First-principles data

At the DFT (r2SCAN) level, TiNb2TaC4 in P2/m shows a shortest center-to-vertex distance in the Nb coordination polyhedron of 2.231 Å and a maximum distance from Nb to its first-shell neighbors of 2.244 Å.

According to DFT-PBEsol, B-phase vanadium dioxide (strained +5.4% in shear between [010] and [001]) has an average nearest-neighbor distance of 1.803 Å, a shortest center-to-vertex distance in the O coordination polyhedron of 1.702 Å and a maximum distance from O to its first-shell neighbors of 2.234 Å.